Calculated properties

[r²SCAN] TiNi4Ir (C2/m): Ti magnetic moment = -0.06 Bohr magnetons, Ir magnetic moment = 0.17 Bohr magnetons
[r²SCAN] CoMo (R-3m, no. 166): J_s = 0.52 T, spin polarization at the Fermi level = -4 %
[r²SCAN] CuMnAsS4 (Imma): unscreened plasma frequency = 2.03 eV, rms band velocity at the Fermi level = 2.85 ×10⁵ m/s, ρ_0 × λ = 36.9 ×10⁻¹⁶ Ω m², min. plasma freq. = 1.79 eV, max. plasma freq. = 2.42 eV, electrical resistivity times electron mean free path (ρ·λ) for transport along the best axis = 27.9 ×10⁻¹⁶ Ω m²
[r²SCAN] Ca2RhPdZn (Imm2): reflectance (λ = 450 nm) = 45 %, reflectance (λ = 550 nm) = 47 %, reflectance (λ = 633 nm) = 51 %, reflectance (λ = 650 nm) = 51 %